DFT results

Na2LaLuO4 [I-4m2] was studied in MACE-MPA-0 (machine-learned potential), where its bulk modulus equals 93 GPa.
Within GGA-PBEsol, SrMgO4 [P21/c] is found to have a bulk modulus of 104 GPa.
Hf2S8SnTi [P2/m, No. 10] was studied in PET-OMAD-S+D3(BJ) (machine-learned potential), where its bulk modulus equals 47 GPa.
Within DFT-LDA, Pb2TeS [P4/mmm] is found to have a bulk modulus of 56 GPa.
Within GGA-PBE, AlB3P4 [P-43m, No. 215] is found to have a bulk modulus of 129 GPa.
CuAu-ordered AlAs2Ga [P-4m2, No. 115] was studied in GFN1-xTB (tight binding), where its bulk modulus equals 63 GPa.
Al2Ga2InN6Y [P1, No. 1] was studied in GGA-PBEsol, where its bulk modulus equals 169 GPa.
Cd2O7Zn5 [R3m, No. 160] was studied in MACE-MPA-0+D3(BJ) (machine-learned potential), where its bulk modulus equals 118 GPa.
Within GGA-PBEsol, CsRbCd2Br6 [Fm-3m] is found to have a bulk modulus of 30 GPa.
Within MACE-MPA-0 (machine-learned potential), CrMoCN [P3m1] is found to have a bulk modulus of 347 GPa.
Ni8Al4Bi3Sb [Cm] was studied in PET-OMat-S (machine-learned potential), where its bulk modulus equals 111 GPa.
Within GGA-PBE, rock-salt CdO is found to have a bulk modulus of 127 GPa. Experiment gives it a bulk modulus of 140 GPa.